Computed values

* Ti diffusion along the Σ11 (332)[1-10] symmetric tilt grain boundary in bcc Mo: r2SCAN meta-GGA (remark: this method missed its lab check) energy of substitutional Ti above the most favourable Ti configuration there 0.00 eV, relative energy of the substitutional Ti–vacancy pair on Mo sites, referenced to the most stable Ti state there 1.64 eV, energy difference between the Ti interstitial or interstitialcy and the most stable state of Ti there 2.16 eV